| Crystal | System | Theory | Remark | Vacuum level difference between the polar faces (positive minus negative) [eV] |
|---|---|---|---|---|
| freestanding (001)-oriented HfO₂ thin film 4 cation layers thick, cut from the ferroelectric orthorhombic Pca2_1 phase | polar axis ∥ c, H₂O adsorbed on both sides (2 per side per 26 Å² cell), the positive side losing 1 H⁺ per cell to the negative side | HSE06 on r2SCAN+rVV10 geometries | not checked against measurements; sensitive to the arrangement of H | 0.64 |
| freestanding (011)-oriented ZrO₂ thin film 8 cation layers thick, cut from the ferroelectric orthorhombic Pca2_1 phase | bulk polarization along c, 1×2 supercell, OH⁻ on the positive termination and H⁺ on the negative one, each at a coverage of 3 per 76 Å² cell | r2SCAN+rVV10 | not checked against measurements; it may have no barrier to the lower form; sensitive to the arrangement of H; only metastable | -0.03 |